- 3C-SiC:Mg (F-43m, 1.56% of C sites, [Mg] = 7.6×10²⁰ cm⁻³), neutral dopants in a periodic supercell, lattice constants fixed at the undoped r2SCAN values, 3m site symmetry, without SOC: r2SCAN meta-GGA (remark: not checked against measurements; another form is close in energy, and other methods may prefer it; other states lie between the host-like edges) calculated ΔE_g on doping (host-like band edges) 0.096 eV
- heavily Sn-doped InAlP₂ (P-4m2) with 3.12% substitution on the In sublattice (3.4×10²⁰ cm⁻³), ordered alloy, periodically repeated neutral dopants, lattice constants fixed at the undoped r2SCAN values, no SOC: TASK on r2SCAN geometries (remark: not checked against measurements; the band edge that is followed isn't the host's outermost in this method; its carriers are neither clearly free nor bound) calculated ΔE_g on doping (host-like band edges) -0.025 eV
- heavily tin-doped InAlP₂ (P-4m2) with 12.5% indium-site substitution (1.4×10²¹ cm⁻³), ordered alloy, periodically repeated neutral dopants, lattice constants fixed at the undoped r2SCAN values, no SOC: HSE06 on r2SCAN geometries (remark: this method missed its lab check) calculated ΔE_g on doping (host-like band edges) -0.055 eV
- heavily B-doped Si₃Ge (P-4m2) with 1.04% substitution on the Si sublattice (3.8×10²⁰ cm⁻³), ordered alloy, periodic array of neutral dopants, site next to 4 Si, undoped r2SCAN lattice, site symmetry -42m, no SOC: LAK on r2SCAN geometries (remark: the same calculation in HSE06 missed its lab check; another form is close in energy, and other methods may prefer it) calculated ΔE_g on doping (host-like band edges) -0.030 eV
- Ta_Ti-doped TiO₂ anatase (I41/amd) at 3.12% Ti-site occupancy (9.1×10^20 cm^-3), non-SOC calculation, ordered array of neutral impurities, host at its undoped r2SCAN lattice constants: r2SCAN meta-GGA (remark: the same calculation in HSE06 missed its lab check) calculated ΔE_g on doping (host-like band edges) 0.068 eV
- R3m InGaZnO₄ with 11.1% of the In atoms replaced by Te (1.4×10²¹ cm⁻³), Ga and Zn ordered into separate layers, periodic C_1h impurity centers in the neutral charge state, lattice vectors from r2SCAN before doping, SOC off: LAK on r2SCAN geometries (remark: the same calculation in HSE06 missed its lab check; another form is close in energy, and other methods may prefer it) calculated ΔE_g on doping (host-like band edges) 0.300 eV
- tellurium-doped BP (F-43m) with a dopant concentration of 6.7×10²⁰ atoms/cm³ (1.56% of the phosphorus replaced), non-SOC calculation, ordered array of neutral impurities, host at its undoped r2SCAN lattice constants: r2SCAN meta-GGA (remark: the same calculation in HSE06 missed its lab check) calculated ΔE_g on doping (host-like band edges) -0.034 eV
- ZnTe (F-43m) with Na on 1.56% of the Zn sites (2.8×10²⁰ cm⁻³), periodic array of neutral dopants, at the undoped r2SCAN+rVV10 lattice, no spin-orbit coupling: LAK on r2SCAN geometries (remark: the same calculation in HSE06 missed its lab check) calculated ΔE_g on doping (host-like band edges) -0.021 eV
- Fd-3m Si_(1−x)Ti_x with x = 0.781% (3.9×10²⁰ substitutional Ti atoms per cm³), non-SOC calculation, ordered array of neutral impurities, host at its undoped r2SCAN lattice constants: LAK on r2SCAN geometries (remark: the same calculation in HSE06 missed its lab check) calculated ΔE_g on doping (host-like band edges) -0.071 eV
- rutile GeO2 (P42/mnm) with Sb on 4.17% of the Ge sites (1.5×10²¹ cm⁻³), periodic array of neutral dopants, at the undoped r2SCAN lattice, no spin-orbit coupling: HSE06 on r2SCAN geometries (remark: this method missed its lab check) calculated ΔE_g on doping (host-like band edges) -0.193 eV
- bismuth-doped InSb (F-43m) with a dopant concentration of 4.5×10²⁰ atoms/cm³ (3.12% of the antimony replaced), periodic doping, neutral charge state, lattice vectors held at pristine r2SCAN+rVV10 values, SOC off: LAK on r2SCAN geometries (remark: the same calculation in HSE06 missed its lab check) calculated ΔE_g on doping (host-like band edges) -0.049 eV
- HfS₂:N (space group P-3m1) with N substituting 1.04% of S, [N_S] = 3.1×10²⁰ cm⁻³, bulk layered compound, periodic impurities in the neutral charge state, lattice vectors from r2SCAN+rVV10 before doping, SOC off: LAK on r2SCAN+rVV10 geometries (remark: the same calculation in HSE06 missed its lab check) calculated ΔE_g on doping (host-like band edges) 0.018 eV
- Zn₂SnO₄ (P₄₁₂₂) with a 3.12% Al fraction on the Zn sublattice (7.7×10²⁰ cm⁻³), neutral dopant in a periodic supercell, site coordinated by 6 O, undoped r2SCAN lattice parameters, without SOC: r2SCAN meta-GGA (remark: the same calculation in HSE06 missed its lab check) calculated ΔE_g on doping (host-like band edges) -0.031 eV
- GaP (F-43m) with 6.25% of the P atoms replaced by Te (1.5×10²¹ cm⁻³), non-SOC calculation, ordered array of neutral impurities, host at its undoped r2SCAN lattice constants: TASK on r2SCAN geometries (remark: the same calculation in HSE06 missed its lab check) calculated ΔE_g on doping (host-like band edges) -0.145 eV
- heavily Zn-doped GaAlAs₂ (P-4m2) with 6.25% substitution on the Ga sublattice (6.8×10²⁰ cm⁻³), ordered alloy, periodically repeated neutral dopants, lattice constants fixed at the undoped r2SCAN values, no SOC: LAK on r2SCAN geometries (remark: the same calculation in HSE06 missed its lab check) calculated ΔE_g on doping (host-like band edges) -0.023 eV
- P6₃mc phase of GaN with 1.39% of its nitrogen atoms replaced by chlorine (6.1×10²⁰ cm⁻³), non-SOC calculation, ordered array of neutral impurities, host at its undoped r2SCAN lattice constants: LAK on r2SCAN geometries (remark: the same calculation in HSE06 missed its lab check) calculated ΔE_g on doping (host-like band edges) -0.033 eV
- Zn2SnO4 (P4122) with Ta on 25% of the Sn sites (3.1×10²¹ cm⁻³), periodic array of neutral dopants, at the undoped r2SCAN lattice, no spin-orbit coupling: LAK on r2SCAN geometries (remark: the same calculation in HSE06 missed its lab check) calculated ΔE_g on doping (host-like band edges) 0.286 eV
- heavily Cd-doped GaAlAs₂ (P-4m2) with 3.12% substitution on the Ga sublattice (3.4×10²⁰ cm⁻³), ordered alloy, periodically repeated neutral dopants, lattice constants fixed at the undoped r2SCAN values, no SOC: TASK on r2SCAN geometries (remark: the same calculation in HSE06 missed its lab check) calculated ΔE_g on doping (host-like band edges) -0.046 eV
- InN (space group P63mc) doped with 2.0×10²¹ cm⁻³ Ge (6.25% of the In sublattice), non-SOC calculation, ordered array of neutral impurities, host at its undoped r2SCAN lattice constants: LAK on r2SCAN geometries (remark: the same calculation in HSE06 missed its lab check) calculated ΔE_g on doping (host-like band edges) -0.181 eV
- cubic diamond (Fd-3m) with 0.781% substitution of C by Sn (dopant density 1.4×10²¹ cm⁻³), non-SOC calculation, ordered array of neutral impurities, host at its undoped r2SCAN lattice constants: LAK on r2SCAN geometries (remark: the same calculation in HSE06 missed its lab check) calculated ΔE_g on doping (host-like band edges) -0.484 eV